Simulation summary

* MoN₅Ti₄ (I4/mmm), at the lattice parameters of HfTi₄N₅: r²SCAN average nearest-neighbor distance ⟨d_NN⟩ 2.138 angstrom, mean distance between the molybdenum site and the 6 closest atoms 2.170 angstrom
* CuIn₄Ni₂ (R-3m), at the lattice parameters of Ni₂CuSn₄: r²SCAN average nearest-neighbor distance ⟨d_NN⟩ 2.552 angstrom, mean radius of the first coordination shell around the indium site 2.838 angstrom
* LuI3 (P63/m), +1.8% shear strain between [0001] and [11-20]: HSE06+D3 average nearest-neighbor distance ⟨d_NN⟩ 3.002 angstrom, smallest first-neighbour distance of iodine 3.001 angstrom, maximum distance from I to its first-shell neighbors 3.009 angstrom
* PtSi₃Zr (P2/m), at the lattice parameters of ZrNiSi₃: r²SCAN average nearest-neighbor distance ⟨d_NN⟩ 2.329 angstrom, mean distance between the platinum site and the 5 closest atoms 2.291 angstrom